First-principles data

[RPBE//rev-vdW-DF2] surface reaction PtF(ads) → Pt(ads) + F(ads) on Pt(111) (remark: this method puts whole depositions too far uphill): reaction energy relative to isolated adsorbed species, without coadsorbate interactions = 1.07 eV
[optB88-vdW//rev-vdW-DF2] reaction 5 MoF5(g) + 34/3 SiH3CH3(g) → Mo5Si3(s) + 25/3 SiF3CH3(g) + 31/2 H2(g) + 3 CH4(g) (remark: this method missed its lab check, putting depositions too far uphill): reaction energy from total electronic energies = -34.12 eV, reaction Gibbs energy at 200 °C with all gaseous species at partial pressures of 1 bar = -38.07 eV, reaction Gibbs energy at 300 °C with all gaseous species at partial pressures of 1 bar = -38.85 eV, reaction Gibbs energy at 400 °C with all gaseous species at partial pressures of 1 bar = -39.66 eV
[RPBE//rev-vdW-DF2] Ir–acac bond scission in Ir(acac)(CO)2* yielding Ir(CO)2* + acac* on Ir(211) precovered by 2.2 Si per nm², 1.82 nm² cell, acac: acetylacetonate (remark: the saddle has no imaginary mode on a rigid slab; it binds differently on the clean surface): transition-state destabilisation relative to the clean surface, both energies referenced to the gas (positive = less stable) = 1.64 eV
[HSE] baddeleyite-type HfO2, Sc-In pair (Sc_Hf–In_Hf), charge -1, spin 1/2, about C1 symmetry, nucleus: O with 1 Hf at 2.10 Å, 1 Sc at 2.10 Å, 1 In at 2.40 Å and 1 O at 2.40 Å, with the most spin (remark: a lower, rearranged state exists): a_iso(¹⁷O) = -45.7 MHz, anisotropic ¹⁷O hyperfine coupling constant b (A∥ = a + 2b) = -109 MHz, oxygen-17 quadrupole coupling constant (QCC) = -13.4 MHz, electric field gradient asymmetry parameter = 0.24, N↑ − N↓ in the atom's Voronoi cell = 0.718 electrons, s-orbital spin population in the atom's PAW sphere = 0.011 electrons
[RPBE//rev-vdW-DF2] 1,3-C6H8 on CH2CHCH2-precovered Ru(0001) (2.9 nm⁻²), 1.02 nm² cell, chd: 1,3-cyclohexadiene (remark: the same calculation in rev-vdW-DF2 missed its lab check on clean surfaces): binding energy to the surface (negative if bound) = 0.71 eV, change in adsorbate binding energy from the clean surface (positive = weakened, negative = strengthened) = 1.43 eV
[HSE] α-Al2O3 (space group R-3c), La-Ga pair (La_Al–Ga_Al), charge -1, spin 1/2, about C1 symmetry, nucleus: O with 2 Al at 1.79 to 1.90 Å, 1 Ga at 2.12 Å and 1 La at 2.13 Å, 2.12 Å from the atom with the most spin (remark: this charge is never the stable one): net p-electron spin within the atom's projector augmented-wave sphere = 0.030 electrons
[r²SCAN] zinc-blende AlAs (space group F-43m), antisite Al on the As sublattice, net spin 1 μB at charge -1 and 0 μB at charge -2 (remark: such energies were too low in their lab check): E_em^vert (e⁻ capture, initial q = -1) = 0.15 eV, vertical electron photoionization energy of the defect in charge state -2 = 0.61 eV, vertical luminescence energy for valence-band hole capture, initial defect charge -2 = 1.20 eV, vertical photoionization energy for hole emission from charge state -1 = 1.66 eV
[transition-state theory on r2SCAN+rVV10] HfAl2O5 (amorphous), reaction Hf-O + NH3 → Hf-NH2 + H-O of one molecule with one Hf-O bond, at one 2 Å bond picked as typical, with the attacked Hf bonded to 7 O, and the leaving O to 1 Al and 2 Hf at angles of 103° and 121° to the bond (remark: not checked against measurements; a learned potential made the glass; other bonds change too; the search is unsure in glasses with a metal; the attacked bond doesn't fully break; no tunnelling or back reaction): log10 of the rate constant in s⁻¹ from the pre-reaction complex at 400 °C = 0.8, log10 of the rate in s⁻¹, normalized per bond, at the equilibrium gas loading for 1 bar and 400 °C = -13.9, log10 of the rate constant in s⁻¹ from the pre-reaction complex at 900 °C = 6.0, log10 of the rate in s⁻¹, normalized per bond, at the equilibrium gas loading for 1 bar and 900 °C = -6.1
[r²SCAN] 2H-AlN, substitutional P impurity at the Al site, charge -2, Cs symmetry, atom: the defect's P, with 2 N and 2 Al as neighbours: highest single-atom vibrational wavenumber with all other atoms frozen = 399 cm-1, Einstein wavenumber along the intermediate principal axis (all other atoms fixed) = 349 cm-1, Einstein-oscillator wavenumber ν̃_E for one atom vibrating along its axis of smallest force constant in an otherwise rigid lattice = 332 cm-1
[r2SCAN-D4//ωB97X-D3(BJ)] gas-phase dissociative ionization e⁻ + TaO(OH)(OtBu)2 → Ta(OH)(OtBu)2 + O⁺ + 2 e⁻ (remark: not checked against measurements): 0 K thermochemical threshold energy = 21.96 eV
[r²SCAN] germanium at the coincidence-lattice interface of copper (111) with the tantalum-terminated (0001) face of WC-type TaN, most stable interstitial site, one solute atom per 0.66 nm², matched at 4:3 surface cells, rotated by 30°, TaN strained by -0.6% and -0.6% (remark: not checked against measurements; an idealized interface, with no sites tried inside the TaN): segregation energy from substitutional solution in bulk copper (negative when the solute is bound) = 0.42 eV
[r²SCAN] wurtzite GaN (space group P6_3mc), Li-B pair (Li_Ga–B_Ga), charge -2, C1 symmetry, local vibrational mode: the 5th highest of 8 found about its light atoms, mainly a stretch of N-B, in a phonon gap (remark: further local modes may be missing): KE(defect B)/KE(mode) = 0.33, modal KE fraction (N neighbour, 1.72 Å from defect B) = 0.28, modal KE fraction (N neighbour, 1.69 Å from defect B) = 0.09, modal KE fraction (N neighbour, 1.70 Å from defect B) = 0.07, kinetic energy distribution (KED) fraction for one nitrogen atom in the vicinity of the defect = 0.03, angle between the c axis and the displacement of the defect B atom = 17 °
[r2SCAN+rVV10] perovskite CaTiO3 with 1 In and 1 Nb both substituting for Ti per 8 formula units, lowest arrangement found, stress-free, space group P1, pseudocubic axes a ≤ b ≤ c (remark: not checked against measurements; includes local shifts around the defects): site-averaged Ti polar displacement δ_a = 0.019 Å, mean polar displacement Δ_Ti along b = 0.042 Å, average c-axis polar displacement of titanium atoms = 0.068 Å
[r2SCAN+rVV10] GeSe2 (amorphous), reaction Se-Se + CH3OH → Se-OCH3 + H-Se of one molecule with one Se-Se bond, at one 2.35 Å bond picked as typical, with the attacked Se bonded to 1 Se and 1 Ge, and the leaving Se to 1 Se and 1 Ge at an angle of 100° to the bond, at the transition state (remark: a learned potential made the glass; the highest of 2 saddles): imaginary frequency (rest of the glass fixed) = 422 cm-1, d(Se_attacked–Se_leaving) = 2.41 Å, interatomic distance from the attacked Se center to the O of the reacting molecule = 2.12 Å, internuclear distance r from the transferred H to the O of the attacking molecule = 1.91 Å, d(Se_leaving–H_transferred) = 1.51 Å
[HSE06 ΔSCF on r2SCAN+rVV10 geometries] hydroxylated (-111) surface of monoclinic ZrO2 with 4.5 bridging OH groups per nm², Si atom (bonded to O and 3 C) of intact adsorbed SiMe3(OMe), coverage 0.75 per nm² (remark: not checked against measurements; a bond of the surface opens): core-level Si 2p3/2 binding-energy shift (relative to Si bonded to O and 3 C in gaseous SiMe3(OMe)) = -0.14 eV
[HSE06 on r2SCAN geometries] non-crystalline Ga-Zn oxide of metal composition Ga:Zn = 2:1, H atom (of a hydroxyl; nearest O at 0.987 and 1.62 Å; its O has Ga at 1.85 Å (which has 4 O), Ga at 2.09 Å (5 O)) at interstitial H (charge +1; as a hydroxyl; nearest metals Ga at 2.3 Å, Ga at 2.4 Å, Ga at 2.6 Å, Zn at 2.6 Å and Zn at 3.0 Å) (remark: such values missed their lab check, which had only other elements; a learned potential made the glass): electric quadrupole coupling constant C_Q of the ²H nucleus = 0.220 MHz, quadrupolar asymmetry parameter η_Q = 0.14
[r2SCAN+rVV10 on r2SCAN geometries] low-quartz SiO2(0001) with 9.7 geminal silanols per square nanometre, in which 6.3 OH per square nanometre have been exchanged for Cl, one impact of a neutral 25 eV Ar atom, incident along the normal, aimed at a point 0.1 Å from the highest Si atom, on a line that passes 1.97 Å from Cl 2.7 Å above the top and 1.32 Å from H 1.7 Å above the top, slab at 0 K, at the moment of the greatest force on the projectile (remark: not checked against measurements; one trajectory, not a mean): relative potential energy (reference: substrate at rest, projectile far from the surface) = 11.39 eV
[r²SCAN] TiAl (space group P4/mmm), L10 structure, in biaxial tension in (110), equal strains in the plane, free along its normal (remark: not checked against measurements; approximate; only a few wavevectors were tested): ideal strength (true stress, limited by phonon instability) = 10.6 GPa, nominal biaxial strain at the first lattice instability = 5.2 %
[r²SCAN] wurtzite BeO (space group P6_3mc), H-B pair (H_i–B_Be), charge 0, Cs symmetry, local vibrational mode: the highest of 3, mainly a stretch of B-H (remark: the neighbours' giving way would lower it by roughly 1%): anharmonic fundamental frequency in the independent-mode approximation = 2952 cm-1, first overtone ν_02 (anharmonic) = 5850 cm-1, ν_anh(0→1) with D replacing H = 2163 cm-1, anharmonic isotopic frequency ratio ν_H/ν_D = 1.365, anharmonic frequency shift relative to the harmonic value = -1.8 %
[optB86b-vdW] a parallel bilayer of BN sliding from Ab Bc to Ab Ca stacking, under a vertical pressure of 8 GPa, sites lettered from the bottom, anions in capitals (remark: not checked against measurements): maximum interlayer shear stress = 856 MPa
[PBEsol on r2SCAN geometries] cubic RuTi (space group Pm-3m), substitutional Li impurity at the Ru site (remark: not checked against measurements): heat of solution of lithium (references: bulk Li and bulk Ru) = 1.87 eV
[r2SCAN+rVV10 on rescaled rev-vdW-DF2 geometries] Sb_Si defect 3.4 Å beneath the Si/Ti-terminated (210) surface of TiSi, axes b < c < a (remark: the same calculation in rev-vdW-DF2 missed its lab check on pure metals): reaction energy of Sb-for-Si substitution by SbH3 gas, with 3/2 H2(g) and solid Si as by-products = 0.62 eV, E_seg (vs. equivalent site 5.0 Å deep, negative when this site is preferred) = 0.08 eV
[optB88-vdW on rev-vdW-DF2 geometries] (110) face of bare molybdenum, ordered monolayer of the phosphonic acid C7H9O3P (R-PO(OH)2 → RPO3H* + ½ H2, R = benzyl), 4.77 molecules per nm², 2 per cell (remark: not checked against measurements; noisy by about 0.05 eV): substrate work function before coating = 4.85 eV
[r²SCAN] C interstitial near the amorphous HfO2/amorphous InGaZn4O7 interface, 0.4 Å into the amorphous HfO2 from interface 2, bonded to 3 O at charge +4, bonded to 2 O + 1 Zn at charge +2 (remark: one site in one model; a metastable level in HSE06; not converged with the cell's size; the same calculation in HSE06 missed its lab check): (+3/+2) charge transition level above the VBM of amorphous InGaZn4O7 = 1.22 eV
[HSE06+D3(BJ)//r2SCAN+rVV10] 4-atom rhenium nucleus on the surface of monolayer MoS2, lowest form found, unreacted with the surface (remark: the same calculation in r2SCAN+rVV10 missed its lab check; rests on an intact structure that is metastable against reacting with the surface): energy released per atom on forming the adsorbed cluster from free gas-phase atoms (positive if exothermic) = 4.02 eV
[ωB97X-D3(BJ)] gaseous SbMe2(OSiMe3), name: dimethyl(trimethylsiloxo)antimony: Hirshfeld charge of the antimony atom = 0.40 e, net Hirshfeld charge of each methyl (CH3) ligand = -0.07 e, Hirshfeld charge on the OSiMe3 ligand = -0.25 e
[ωB97X-D3(BJ)] gaseous Fe(C2Me2)(CO)4, name: (2-butyne)tetracarbonyliron: Hirshfeld charge of the iron atom = -0.05 e, Hirshfeld charge on the 2-butyne ligand = 0.02 e, lowest CO ligand charge (Hirshfeld) = -0.03 e, maximum Hirshfeld ligand charge q_max(CO) = 0.04 e
[LDA] bilayer of H-WSTe (S-W-Te from the bottom) on H-WSTe (Te-W-S from the bottom) midway between AbA BaB and AbA CbC stacking, sites lettered from the bottom, anions in capitals (remark: not checked against measurements): total energy relative to the AbA BaB configuration = 16.22 meV per unit cell, interlayer separation measured between the facing planes of atoms = 2.999 Å
[optB88-vdW//rev-vdW-DF2] NiCl2* → NiCl* + Cl* on the Ni-terminated (100) surface of δ-Ni2Si (b < a < c setting) with 3.8 N(CH3)2/nm² preadsorbed, 1.05 nm² cell (remark: the same calculation in rev-vdW-DF2 missed its lab check on clean surfaces' barriers; the layer rearranges into a higher form than its reference, and a lower one may exist; the surface itself rearranges): E_a of the reverse step, with the products adsorbed apart as the reference = 0.32 eV
[transition-state theory with Eckart tunneling on PW6B95-D3(BJ)//ωB97X-D3(BJ)] gas-phase protolysis Cu(P(CH3)3)Cp + HI → Cu(P(CH3)3)I + CpH (remark: the same calculation in ωB97M-V missed its lab check on rates): log10(k_∞/cm³ molecule⁻¹ s⁻¹) at 100 °C = -14.7, log10(k_∞/cm³ molecule⁻¹ s⁻¹) at 200 °C = -14.5, log10(k_∞/cm³ molecule⁻¹ s⁻¹) at 300 °C = -14.4, log10(k_∞/cm³ molecule⁻¹ s⁻¹) at 400 °C = -14.3
[HSE06-D3(BJ)//r2SCAN+rVV10] Si0.5Ge0.5(100)(2×1) with two Cl per dimer (one on each atom), etch step (*Si)2(*SiCl)GeCl + HCl(g) → (*Si)(*SiCl)GeCl2 + *SiH (HCl breaking the Ge-Si back bond), at the Ge that starts bonded to Cl at 2.16, Si at 2.40, Si at 2.41 and Si at 2.46 Å, whose 2.41 Å bond breaks, 1.22 nm² cell (remark: not checked against measurements; one random arrangement of the alloy): adsorption energy E_ads before reaction (negative = exothermic) = -0.17 eV, E_rxn (product minus isolated reactants) = 0.37 eV
[r²SCAN] copper substituted for molybdenum at the (114)[1-10] symmetrical tilt grain boundary in C11b-structured MoSi2, substituting on the most compressed Mo site, one solute atom per 0.81 nm² (remark: not checked against measurements): energy of the segregated solute minus that of the solute on a substitutional site in bulk MoSi2 = -0.24 eV